We ran r2SCAN+rVV10 on the reaction Ru(tmm)(CO)3 → C7H5O3Ru* + H* (by C-H scission; Ru(tmm)(CO)3 = tricarbonyl(trimethylenemethane)ruthenium) at a full inhibitor layer of diethyl sulfide (bound by Et2S → C2H5S* + C2H5*; 2.5 per nm²) on bare Ru(0001) (1.57 nm² cell) (remark: not checked against measurements; from a constrained structure, not a true saddle; the inhibitors move aside, over an unknown barrier; the top may be a constrained point on the way into the layer) and found that its energy of the transition state with respect to the separated reactants is 0.40 eV and its transition-state energy difference between the inhibited and uninhibited surfaces (inhibited − uninhibited, each at its best site) is 4.03 eV.

We ran rev-vdW-DF2//r2SCAN+rVV10 on the reaction O-H* + Si(nPr)Cl3 → O-Si(nPr)Cl2* + HCl (Si(nPr)Cl3 = trichloro(propyl)silane) on amorphous HfO₂ film surface with an areal OH density of 6.7/nm² (1.19 nm² cell) (remark: r2SCAN+rVV10 missed its lab check on barriers; a higher saddle may lie on the way; one patch of a glass that a learned potential made; other bonds change too; the saddle may be that of another motion) and found that its energy of the transition state with respect to the separated reactants is -0.35 eV and its largest Ea from a path minimum is 0.82 eV.

We ran optB88-vdW//r2SCAN+rVV10 on the reaction [C4H9S]* + Y(MeCp)3 → MeCp* + [C4H9S]Y(MeCp)2 (Y(MeCp)3 = tris(methylcyclopentadienyl)yttrium) at a full inhibitor layer of butanethiol (bound by BuSH → C4H9S* + ½ H2; 5.6 per nm²), less one molecule per cell, on bare TiN(100) (1.78 nm² cell) (remark: not checked against measurements; from a constrained structure, not a true saddle; the reference layer relaxed to a lower form) and found that its energy of the transition state with respect to the separated reactants is 3.60 eV.

When the reaction [C4H9S]* + Mo(MeCp)(CO)2(NO) → MeCp* + [C4H9S]Mo(CO)2(NO) (Mo(MeCp)(CO)2(NO) = dicarbonyl(methylcyclopentadienyl)(nitrosyl)molybdenum) at a full inhibitor layer of butanethiol (bound by BuSH → C4H9S* + ½ H2; 6.1 per nm²) on clean (110) surface of tungsten (1.48 nm² cell) is calculated with optB88-vdW//r2SCAN+rVV10 (remark: not checked against measurements; a structure isn't fully relaxed; an inhibitor lifts off the surface, over an unknown barrier; includes a rearrangement of the surface; other bonds change too; the top may be a constrained point on the way into the layer), the energy of the transition state with respect to the separated reactants is 4.78 eV.

When the reaction NiCp2 → C10H9Ni* + H* (by C-H scission; NiCp2 = bis(cyclopentadienyl)nickel) at a full inhibitor layer of aniline (bound by aniline → C6H6N* + ½ H2; 5.4 per nm²), less one molecule per cell, on bare Cu(111) (1.48 nm² cell) is calculated with optB88-vdW//r2SCAN+rVV10 (remark: not checked against measurements), the energy of the transition state with respect to the separated reactants is 2.33 eV, the activation barrier from the adsorbed state is 3.06 eV, the transition-state energy difference between the inhibited and uninhibited surfaces (inhibited − uninhibited, each at its best site) is 2.40 eV and the energy of the adsorbed products relative to the separated reactants is 1.83 eV.

When the reaction [C7H5O2]* + MoCl5 → Cl* + [C7H5O2]MoCl4 at a full inhibitor layer of benzoic acid (bound by PhCOOH + OH* → C7H5O2* + H2O; 3.4 per nm²) on amorphous SiO₂ film surface with an areal OH density of 4.1/nm² (1.45 nm² cell) is calculated with HSE06-D3(BJ)//r2SCAN+rVV10 (remark: not checked against measurements; one patch of a glass that a learned potential made; the slab has a lower form), the energy of the transition state with respect to the separated reactants is 1.47 eV, the activation barrier from the adsorbed state is 2.31 eV, the energy of the adsorbed products relative to the separated reactants is -1.05 eV and the overall reaction energy, separated reactants to separated products is 0.02 eV.